Calculated properties

Crystal & Symmetry & System & Theory & Cleavage energy [J/m²] \\
\hline
ThSe$_2$Cl$_2$ & C2/m & 2D sheet, 2-layer-thick film & r2SCAN+D3(BJ) & 0.24 \\
ordered SnS$_{0.5}$Se$_{1.5}$ & Cm & 2D sheet, 2-layer-thick film & HSE06+D3 & 0.23 \\